Computed values

| Compound | Case | Functional | Remark | Initial-state Y 3d core-level shift ΔE$_{B}$ with respect to the perfect crystal for the atom at 4.4 Å from the defect centre [eV] |
|---|---|---|---|---|
| cubic O$_{3}$Y$_{2}$ | Cu$_\text{Y}$ defect, charge state -2, at the Y site coordinated by 6 O at 2.25–2.33 Å | DFT (r2SCAN) | such values missed their lab check, which had only other elements | -0.66 |